Q: What does harmonic transition-state theory on r2SCAN+rVV10//rev-vdW-DF2 give for the reaction cyclo[C(CHCH)CH(O)CHCHCHCH]* → cyclo[C(CHC)CH(O)CHCHCHCH]* + H* on Ru(10-15) (remark: the same calculation in rev-vdW-DF2 missed its lab check on barriers)?
A: The log10 k_fwd (s⁻¹) at 200 °C is 13.0, the log10 k_fwd (s⁻¹) at 300 °C is 13.1, the log10 k_fwd (s⁻¹) at 400 °C is 13.1 and the log10 of the reverse rate constant in s⁻¹ at 300 °C, per site at unit coverages is 5.1.

Q: What does harmonic transition-state theory on r2SCAN+rVV10//rev-vdW-DF2 give for the reaction RhCp(CO)2* + O* → Rh(cyclo[CCHCHCHCH])(CO)2* + OH* on Rh(211) (remark: the same calculation in rev-vdW-DF2 missed its lab check on barriers; a bond is so stretched that an adsorbate may be little more than its pieces; the barrier may be far too high, as the path may not begin at the reactant's lowest pose; the slab's lower magnetic state isn't used)?
A: The common logarithm of the rate constant of the forward reaction in s⁻¹ per site, at 200 °C and unit coverages is -1.5, the common logarithm of the rate constant of the forward reaction in s⁻¹ per site, at 300 °C and unit coverages is 1.1 and the common logarithm of the rate constant of the forward reaction in s⁻¹ per site, at 400 °C and unit coverages is 2.9.

Task: estimate the harmonic transition-state theory on RPBE//rev-vdW-DF2 result for the splitting of surface-bound NH into adsorbed hydrogen and nitrogen atoms on Ni(111).
Answer: log10 k_fwd (s⁻¹) at 200 °C 0.5, log10 k_fwd (s⁻¹) at 300 °C 2.8, log10 k_fwd (s⁻¹) at 400 °C 4.4 and log10 of the reverse rate constant in s⁻¹ at 300 °C, per site at unit coverages 5.1

Task: estimate the harmonic transition-state theory on optB88-vdW//rev-vdW-DF2 result for CH3CH(CH2)NC(CH3)NCH(CH3)CH3* → CH3CH(CH)NC(CH3)NCH(CH3)CH3* + H* on Co(0001) (remark: the same calculation in rev-vdW-DF2 missed its lab check on barriers).
Answer: log10 k_fwd (s⁻¹) at 200 °C 8.4, log10 k_fwd (s⁻¹) at 300 °C 9.3, log10 k_fwd (s⁻¹) at 400 °C 10.0 and log10 of the reverse rate constant in s⁻¹ at 300 °C, per site at unit coverages 7.4